r2SCAN predicts that antipolar orthorhombic (Pbca) ZrO2 with Al on 3.12% of the cation sites and V on 3.12% of the cation sites (stress-free, one quasi-random Zr30AlVO64 cell) (remark: not checked against measurements) has a computed band gap (counting any defect levels) of 2.0 eV.
LDA predicts that layered hexagonal (held flat) ZnO with Li on 16.7% of the cation sites and In on 16.7% of the cation sites (stress-free, one quasi-random Zn32Li8In8O48 cell) (remark: the same calculation in HSE06 missed its lab check) has a computed band gap (counting any defect levels) of 0.3 eV.
HSE06 on r2SCAN+rVV10 geometries gives wurtzite GaN co-doped with Zn (16.7% of cation sites) and Zr (16.7% of cation sites) ((0001) epitaxial film, biaxial strain of 0%, alloy modelled by one Ga32Zn8Zr8N48 SQS, spatially uniform P reversal passing through hexagonal BN-like layers) a computed band gap (at the transition state) of 2.6 eV.
HSE06 on r2SCAN+rVV10 geometries predicts that a bilayer of α-In2Se3-type In2Te3 (fourfold side down) on α-In2Se3-type In2Te3 (fourfold side up) in AcBbA BaAcB stacking (sites lettered from the bottom, anions in capitals) (remark: not checked against measurements) has a computed band gap of 1.1 eV.
HSE06 on r2SCAN+rVV10 geometries predicts that AbA BcB-stacked Janus bilayer MoSSe (S-Mo-Se/Se-Mo-S) (biaxial strain ε = +2%, site order: bottom to top, uppercase = anion) (remark: not checked against measurements) has a computed band gap of 1.4 eV.
HSE06 on r2SCAN+rVV10 geometries gives Hf0.5Zr0.5O2 (polar orthorhombic, No. 29) doped with La and Mo on 12.5% and 6.25% of the cation sites respectively (zero stress, one Hf13Zr13La4Mo2O64 special quasirandom structure (SQS)) (remark: not checked against measurements) a computed band gap (counting any defect levels) of 3.2 eV.
PBEsol with spin-orbit coupling predicts that a single layer of SnS-type SiGeSeTe with Si and Se in the upper sublayer and Ge and Te in the lower sublayer (structure relaxed starting from a polar configuration) (remark: not checked against measurements; another form is lower than the polar one) has a computed band gap of 0.5 eV.
HSE06 on r2SCAN+rVV10 geometries predicts that Al0.75Sc0.25N in the NaCl (B1) structure containing 4.17% magnesium and 4.17% hafnium on the metal sites (zero stress, one Al32Sc12Hf2Mg2N48 special quasirandom structure (SQS)) (remark: this method missed its lab check) has a computed band gap (counting any defect levels) of 2.8 eV.
HSE06 on r2SCAN+rVV10 geometries gives layered hexagonal (held flat) AlN with Mg on 16.7% of the cation sites and Zr on 16.7% of the cation sites (clamped to the wurtzite phase's (0001) plane at -1% biaxial strain, one quasi-random Al32Mg8Zr8N48 cell) (remark: this method missed its lab check) a computed band gap (counting any defect levels) of 1.7 eV.
HSE06 on r2SCAN+rVV10 geometries gives AlN in the flat-layer P6_3/mmc-type hexagonal structure (planarity imposed), with Ga on 16.7% and Gd on 16.7% of cation sites (zero stress, one Al32Ga8Gd8N48 special quasirandom structure (SQS)) (remark: this method missed its lab check; 4f levels left out) a computed band gap (counting any defect levels) of 3.0 eV.
LDA gives a bilayer of WSiGeN4 (N-Si-N-W-N-Ge-N from the bottom) on MoSi2N4 in AbBcBbA CaAbAaC stacking (stacking order: bottom → top, anions: uppercase, in-plane lattices: strained to match) (remark: not checked against measurements) a computed band gap of 1.2 eV.
HSE06 on r2SCAN+rVV10 geometries gives wurtzite ZnS containing 16.7 at.% magnesium relative to total cations (zero stress, one Zn40Mg8S48 special quasirandom structure (SQS)) (remark: this method missed its lab check) a computed band gap (counting any defect levels) of 3.6 eV.